Compound  System  Method  Result
Al(Me-amd) adsorbed on Ru(0001)  Me-amd: N,N'-dimethylacetamidinate  rev-vdW-DF2  shortest bond from adsorbate Al to surface Ru 2.42 Å; shortest bond from adsorbate N to surface Ru 2.16 Å; shortest bond from adsorbate C to surface Ru 2.22 Å; Al-N bond length within the adsorbate 1.94 Å; longest C-N bond length within the adsorbate 1.48 Å; Al-C bond length within the adsorbate 2.51 Å
Al(C$_{2}$H$_{5}$)F$_{2}$ adspecies on the Al termination of RuAl(100)  -  rev-vdW-DF2  shortest bond from adsorbate Al to surface Ru 2.59 Å; shortest bond from adsorbate Al to surface Al 2.69 Å; shortest bond from adsorbate F to surface Al 1.88 Å; Al-C bond length within the adsorbate 1.97 Å; C-C bond length within the adsorbate 1.54 Å; Al-F bond length within the adsorbate 1.84 Å